Calculated properties

Within DFT-HSE06, I(Se) in 2H-WSe2 (#194) (remark: this method missed its lab check) is found to have a transition level ε(+/0) measured from the VBM of 1.23 eV and a transition level ε(+/0) measured down from the CBM of 0.29 eV. Ru(Al) in rhombohedral AlF3 was studied in r2SCAN with HSE06 band edges (remark: less sure for a partly filled d or f shell; an unsure finite-size correction; the host's gap may be too narrow), where its transition level ε(2+/+) measured from the VBM equals 1.79 eV and its transition level ε(2+/+) measured down from the CBM equals 8.73 eV. O_i in a-In-Zn-O (In:Zn = 2:1) (where, in charge state 0, a peroxide bond joins an O lying 2.07 and 2.37 Å from two In atoms to an O lying 2.02 Å from Zn and 2.26 and 2.28 Å from two In atoms) was studied in DFT-r2SCAN (remark: a learned potential made the glass; not checked against measurements, and a related check on crystals missed; one site in one model; includes a lasting rearrangement of the glass), where its transition level ε(0/2-) measured from the VBM equals 0.15 eV. La(Hf)–H(i) in monoclinic HfO2 (#14) (total magnetic moment 1 μB for q = -1 and 0 μB for q = -2, metastable configuration at q = -1) was studied in HISS (remark: one charge is never the lowest (negative U); this method missed its lab check), where its transition level ε(-/2-) measured from the VBM equals 3.12 eV and its transition level ε(-/2-) measured down from the CBM equals 3.46 eV. N(O) in MgO (#225) (lowest-energy configuration for each charge state) was studied in DFT-HSE06 (remark: not checked against measurements), where its transition level ε(+/0) measured from the VBM equals 1.07 eV, its ∂(ε(+1/0) − E_VBM)/∂P equals -8 meV/GPa and its rate of change with pressure of E_C − E_T for the (+1/0) level equals 73 meV/GPa. Within DFT-HSE06, Cu on C's site in C (Fd-3m) (net spin 3 μB at charge 0 and 2 μB at charge -1) is found to have a transition level ε(0/-) measured from the VBM of 2.70 eV and a transition level ε(0/-) measured down from the CBM of 2.59 eV. Experiment gives Si (Fd-3m) a defect level above the valence band of 0.4 eV (for W, donor, probably interstitial). Within DFT-r2SCAN, W(i) in diamond cubic Si (#227) (lowest-energy configuration for each charge state) is found to have a transition level ε(+/0) measured from the VBM of 0.13 eV, a ∂(ε(+1/0) − E_VBM)/∂P of -14 meV/GPa and a rate of change with pressure of E_C − E_T for the (+1/0) level of -4 meV/GPa. O(As)–v(Ga) in zinc blende GaAs (lowest-energy configuration for each charge state) was studied in DD-r2SCAN, where its transition level ε(0/-) measured from the VBM equals 0.27 eV, its ∂(ε(0/-1) − E_VBM)/∂P equals -9 meV/GPa and its rate of change with pressure of E_C − E_T for the (0/-1) level equals 123 meV/GPa. Interstitial C in β-Si3N4 (P63/m) (net spin 1 μB at charge -1 and 0 μB at charge -2, in a metastable form at charge -2) was studied in DFT-r2SCAN (remark: this method missed its lab check), where its transition level ε(-/2-) measured from the VBM equals 3.18 eV and its transition level ε(-/2-) measured down from the CBM equals 1.81 eV. Ru(Zr) in baddeleyite (ZrO2) (spin-polarized, total moment 3 μB at charge state +1 and 2 μB at charge state 0) was studied in HISS (remark: this method missed its lab check), where its transition level ε(+/0) measured from the VBM equals 2.13 eV and its transition level ε(+/0) measured down from the CBM equals 4.00 eV. Within DD-RSH-CAM, interstitial Ru in alpha-quartz GeO2 (P3121) (remark: a lower state may be missing; less sure for a partly filled d or f shell; the carriers may be the host's own; a charge may not be stable; the host's gap may be too wide; this method missed its lab check) is found to have a transition level ε(4+/3+) measured from the VBM of 1.60 eV and a transition level ε(4+/3+) measured down from the CBM of 7.06 eV. Within DFT-HSE06, Ge(C) in 4H-SiC (#186) (lattice site of multiplicity 2 and Wyckoff letter b, bonded to 4 Si, bond lengths averaging 1.88 Å) (remark: a charge may not be stable; the host's gap may be too narrow) is found to have a transition level ε(2+/+) measured from the VBM of 0.02 eV and a transition level ε(2+/+) measured down from the CBM of 3.12 eV. Cu(i) in β-Ga2O3 (#12) was studied in r2SCAN with HSE06 band edges + a hydrogenic model with r2SCAN's band mass (remark: a lower state may be missing; less sure for a partly filled d or f shell; the host's gap may be too narrow), where its transition level ε(+/0) measured from the VBM equals 4.17 eV and its transition level ε(+/0) measured down from the CBM equals 0.03 eV. Within dielectric-dependent range-separated hybrid r2SCAN, Sn-substitutional Mg in freestanding ML 1T-SnSe2 (remark: one charge is never the lowest in HSE06 (negative U); such values missed their lab check) is found to have a transition level ε(0/-) measured from the VBM of 1.91 eV, a transition level ε(0/-) measured down from the CBM of 0.45 eV, a (0/-1) charge transition level relative to the vacuum level of -5.13 eV, a transition level ε(-/2-) measured from the VBM of 1.52 eV, a transition level ε(-/2-) measured down from the CBM of 0.84 eV and a (-1/-2) charge transition level relative to the vacuum level of -5.52 eV. substitutional Re on the W site of freestanding single-layer Janus WSSe (2H phase) was studied in DFT-HSE06 (remark: a charge is only barely stable; such values missed their lab check), where its transition level ε(0/-) measured from the VBM equals 2.17 eV, its transition level ε(0/-) measured down from the CBM equals 0.07 eV and its (0/-1) charge transition level relative to the vacuum level equals -3.64 eV. an extra Y atom in amorphous Si4O5N2 (mean over cells' lowest sites) was studied in DD-PBE0 on r2SCAN geometries (remark: not checked against measurements; a learned potential made the glass; an electronic state is unsure), where its transition level ε(+/0) measured from the VBM equals 4.48 eV. Within G0W0 from r2SCAN + r2SCAN relaxation energies, C(O) in ZrHfO4 (#65) (Wyckoff site 4g with 1 Hf and 2 Zr neighbors at an average distance of 2.10 Å) (remark: the host's gap may be too narrow; not converged with the cell's size; not checked against measurements) is found to have a transition level ε(4+/3+) measured from the VBM of 2.94 eV and a transition level ε(-/2-) measured from the VBM of 3.19 eV. Within DFT-HSE06, O_i in a-Ga-Zn-O (Ga:Zn = 5:1) (site optimized at q = 0 to a peroxide unit, with Ga neighbors 1.93 and 1.95 Å from one O and 2.02 and 2.04 Å from the other) (remark: a learned potential made the glass; not checked against measurements, and a related check on crystals missed; one site in one model; includes a lasting rearrangement of the glass) is found to have a transition level ε(0/2-) measured from the VBM of 1.57 eV. Within DFT-r2SCAN, Ge(N) in wurtzite GaN (#186) (spin-polarized, total moment 2 μB at charge state +1 and 1 μB at charge state 0) (remark: this method missed its lab check) is found to have a transition level ε(+/0) measured from the VBM of 0.83 eV and a transition level ε(+/0) measured down from the CBM of 1.54 eV. Ta(i) in zinc blende GaSb was studied in r2SCAN+rVV10 with HSE06 band edges (remark: an unsure finite-size correction; a lower state may be missing; spin-orbit coupling matters here, and is left out; less sure for a partly filled d or f shell), where its transition level ε(2+/+) measured from the VBM equals 0.44 eV, its transition level ε(2+/+) measured down from the CBM equals 0.44 eV, its transition level ε(+/0) measured from the VBM equals 0.73 eV and its transition level ε(+/0) measured down from the CBM equals 0.15 eV. Within DFT-r2SCAN, Ir on In's site in zinc-blende InP (F-43m) (net spin 2 μB at charge 0 and 3 μB at charge -1) (remark: the spin is unsure; this method missed its lab check) is found to have a transition level ε(0/-) measured from the VBM of 0.86 eV and a transition level ε(0/-) measured down from the CBM of 0.17 eV. Interstitial Na in ZrSiO4 (I41/amd) was studied in DFT-HSE06 (remark: a lower state may be missing; the carriers may be the host's own; the host's gap may be too narrow; this method missed its lab check), where its transition level ε(+/0) measured from the VBM equals 5.73 eV and its transition level ε(+/0) measured down from the CBM equals 0.72 eV. Y on Al's site next to a vacancy of Al in wurtzite AlN (P63mc) (net spin 1 μB at charge -2 and 0 μB at charge -3, in a metastable form at charge -2) was studied in HISS (remark: this method missed its lab check), where its transition level ε(2-/3-) measured from the VBM equals 3.15 eV and its transition level ε(2-/3-) measured down from the CBM equals 3.46 eV. Sb on Mg's site in rutile MgF2 (P42/mnm) was studied in DD-RSH-CAM (remark: the host's gap may be too wide), where its transition level ε(-/2-) measured from the VBM equals 11.95 eV, its transition level ε(-/2-) measured down from the CBM equals 2.26 eV, its transition level ε(2-/3-) measured from the VBM equals 12.19 eV, its transition level ε(2-/3-) measured down from the CBM equals 2.02 eV, its transition level ε(3-/4-) measured from the VBM equals 12.92 eV and its transition level ε(3-/4-) measured down from the CBM equals 1.28 eV. Al-substituted h-BN monolayer with an adjacent V_N, Al on the B sublattice, free-standing was studied in r2SCAN+rVV10 + spin-orbit coupling (remark: such values missed their lab check), where its transition level ε(+/0) measured from the VBM equals 1.17 eV, its (+1/0) charge transition level relative to the vacuum level equals -4.87 eV, its transition level ε(0/-) measured from the VBM equals 3.85 eV and its (0/-1) charge transition level relative to the vacuum level equals -2.19 eV. Vanadium (V, which isn't a vacancy) on Si's site in alpha-quartz SiO2 (P3221) (in its lowest form at each charge) was studied in DFT-r2SCAN (remark: not checked against measurements), where its transition level ε(0/-) measured from the VBM equals 4.35 eV, its ∂(ε(0/-1) − E_VBM)/∂P equals 28 meV/GPa and its rate of change with pressure of E_C − E_T for the (0/-1) level equals 65 meV/GPa. A vanadium substitutional on Ti in rutile (TiO2) was studied in DFT-HSE06 (remark: a charge may not be stable; less sure for a partly filled d or f shell; the host's gap is unsure; this method missed its lab check), where its transition level ε(+/0) measured from the VBM equals 1.67 eV, its transition level ε(+/0) measured down from the CBM equals 1.74 eV, its transition level ε(0/-) measured from the VBM equals 2.22 eV, its transition level ε(0/-) measured down from the CBM equals 1.19 eV, its transition level ε(-/3-) measured from the VBM equals 2.88 eV and its transition level ε(-/3-) measured down from the CBM equals 0.53 eV. a vacancy of Mo in free-standing monolayer MoSi2N4 was studied in rev-vdW-DF2 (remark: such values missed their lab check), where its transition level ε(0/-) measured from the VBM equals 0.93 eV, its transition level ε(0/-) measured down from the CBM equals 0.84 eV, its (0/-1) charge transition level relative to the vacuum level equals -4.65 eV, its transition level ε(-/2-) measured from the VBM equals 1.81 eV, its transition level ε(-/2-) measured down from the CBM equals -0.05 eV and its (-1/-2) charge transition level relative to the vacuum level equals -3.77 eV. Within DD-RSH-CAM, Ru(Li) in ferroelectric NbLiO3 (remark: less sure for a partly filled d or f shell; a charge may not be stable; the carriers may be the host's own) is found to have a transition level ε(6+/5+) measured from the VBM of 1.11 eV and a transition level ε(6+/5+) measured down from the CBM of 5.19 eV. O replacing one S atom in isolated 1L puckered SnS was studied in r2SCAN+rVV10 + spin-orbit coupling (remark: the same atoms are lower as another defect; one charge is never the lowest in HSE06 (negative U); such values missed their lab check), where its transition level ε(-/2-) measured from the VBM equals 1.97 eV, its transition level ε(-/2-) measured down from the CBM equals -0.19 eV and its (-1/-2) charge transition level relative to the vacuum level equals -2.99 eV. Within HSEsol, v(In)–H(i) in ZnGaInO4 (#10) (ordered cations, ground-state configuration in each charge state) (remark: not checked against measurements) is found to have a transition level ε(-/2-) measured from the VBM of 1.16 eV, a ∂(ε(-1/-2) − E_VBM)/∂P of -5 meV/GPa and a rate of change with pressure of E_C − E_T for the (-1/-2) level of 27 meV/GPa. Within DFT-HSE06, an adatom of Au on free-standing monolayer GaSe (remark: such values missed their lab check) is found to have a transition level ε(+/0) measured from the VBM of 1.13 eV, a transition level ε(+/0) measured down from the CBM of 1.72 eV, a (+1/0) charge transition level relative to the vacuum level of -5.18 eV, a transition level ε(0/-) measured from the VBM of 2.51 eV, a transition level ε(0/-) measured down from the CBM of 0.33 eV and a (0/-1) charge transition level relative to the vacuum level of -3.80 eV.